| Formula | Space group | System | Method | Electron effective mass [m_e] |
|---|---|---|---|---|
| Au2BrI | P4_2cm, no. 101 | 2D sheet, 2-layer stack | r²SCAN+D3(BJ) | 1.09 |
| MgPb2S3 | Immm | - | PBEsol | 0.24 |